rhombohedral Ta$_{4}$Fe$_{15}$NiRh$_{4}$ [R3m] by HSE12s -> near-Fermi-level density of states (DOS, window half-width ≈ 0.4 eV) 0.439 states/eV per atom, spin polarization around the Fermi energy -49.14 %, maximum atom-resolved spin moment 3.243 μ_B
CoAlCl6 [C2], sheet, 1 layer by HISS -> computed E$_{g}$^dir 4.410 eV
trigonal MgScPt [P31m], Au replacing Pt (next to 6 Mg and 3 Sc), substitution level 1/18 by MS0 (remark: doubtful: it includes the strain energy of another functional's geometry) -> substitution energy E$_{sub}$ 0.67 eV
trigonal RuCu$_{3}$Al$_{6}$ [P3m1], neutral missing Cu atom (site 3 of 3), vs. pure elements, 30 atoms/cell by PET-OMAD-S (machine-learned potential) -> formation energy E$_{f}$ 1.36 eV
cubic Hf$_{4}$Co$_{7}$Ge$_{6}$ [Im$\bar{3}$m], Cd replacing Ge, doped with 16.7% cadmium by PBEsol -> near-Fermi-level density of states (DOS, window half-width ≈ 0.4 eV) 0.563 states/eV per atom
K3F2Br [Immm], (100) surface, 4.3 Å film by HSE06 -> average nearest-neighbor distance 2.620 Å, film thickness t from the outermost nuclear positions 2.264 Å, shortest interatomic distance 2.528 Å
cubic PbPo [Fm$\bar{3}$m], (110) surface plane, 11.6 Å slab by r2SCAN+rVV10 -> E$_{surf}$ 0.51 J/m^2
orthorhombic Cr$_{2}$B by PBEsol -> near-Fermi-level density of states (DOS, window half-width ≈ 0.4 eV) 0.814 states/eV per atom